formula & space group & case & functional & remark & result & lab value \\
\hline
indium(II) selenide & Pnnm & - & GW (G0W0 from r²SCAN) & - & calculated min. direct gap 2.089 eV & InSe (hexagonal layered): smallest direct gap = 1.4 eV \\
La$_2$MgZnN & P4/mmm & - & PBEsol & - & DOS near E$_F$ (about ±0.4 eV) 0.678 states/eV per atom; G$_{VRH}$ 42.89 GPa; Young's modulus E in the Hill approximation 107.3 GPa; C$_{11}$ 148.4 GPa; C$_{12}$ 28.83 GPa; C$_{13}$ 46.12 GPa & - \\
YAgSeS & P3m1 & (0001) plane strained biaxially by -0.5% & HSE06 & - & calculated bandgap 2.60 eV & - \\
rocksalt magnesium selenide & - & under an applied pressure of 4.5 GPa & PBE0 & - & calculated min. direct gap 4.684 eV & MgSe (zincblende, F-43m) at ambient pressure: band gap = 4.0 eV \\
V$_5$Cr & P4/mmm & with the lattice vectors of Ta$_5$Cr & PBEsol+SOC & doubtful & magnetization M 0.28 Bohr magnetons per atom & - \\
EuAg$_2$Zn$_2$ & I4/mmm & - & SevenNet-l3i5 (machine-learned potential) & without LO-TO splitting & highest phonon wavenumber at q = 0 (without LO–TO splitting) 175 cm^-1 & - \\
Ti$_2$Pt$_2$NiCuAl$_2$ & P$\bar{4}$m2 & uniaxially strained by -3% along [001] & HSE06 & - & DOS near E$_F$ (about ±0.2 eV) 0.387 states/eV per atom; ΔE vs. the undeformed cell 1.312 meV/atom; uniaxial stress (tension positive) -0.846 GPa & - \\
Ca2Rh3Mg & R-3m & - & PBEsol & - & DOS near E$_F$ (about ±0.2 eV) 0.867 states/eV per atom; G$_{VRH}$ 34.44 GPa; Young's modulus E in the Hill approximation 92.79 GPa; C$_{11}$ 166.5 GPa; C$_{12}$ 93.72 GPa; C$_{13}$ 59.11 GPa & - \\
InGa5P3Sb3 & P3m1 & - & WC & - & calculated bandgap 0.00 eV & - \\
Fr$_3$ScF$_6$ & I4/m & - & PET-MAD-S 1.6+D3(BJ) (machine-learned potential) & - & V/N 23.9 Å³ per atom & - \\
ordered CuIn$_{0.5}$Al$_{0.5}$Se$_{1.5}$S$_{0.5}$ & P1 & - & PBEsol & - & bulk modulus K 71 GPa & - \\
ordered Mg$_{0.25}$Cd$_{0.5}$Hg$_{0.25}$Te & I$\bar{4}$2m & - & PET-OMAD-S (machine-learned potential) & - & bulk modulus K 38 GPa & - \\